formula, symmetry, theory, result
triclinic C12H18Cd3N12O2S4, P-1, r²SCAN+rVV10, average Bader charge of Cd 1.22 e; average Bader charge of C 0.72 e; average Bader charge of O -1.24 e; average Bader charge of N -0.98 e; average Bader charge of H 0.15 e; average Bader charge of S -0.18 e
tetragonal La2Pd3AuSb4, P-4m2, DFT (r2SCAN), average Bader charge of La 1.62 e; average Bader charge of Pd -0.72 e; average Bader charge of Au -0.79 e; average Bader charge of Sb -0.08 e
tetragonal YNiRhSi2, I-4m2, hybrid DFT (HSE06), calculated E_gap 0.0 eV
Ca3Zn4Ge2, C2/m, DFT (r2SCAN), "optical dielectric constant (real part, 633 nm) -2.6; imaginary part of the dielectric constant at a wavelength of 633 nm 20"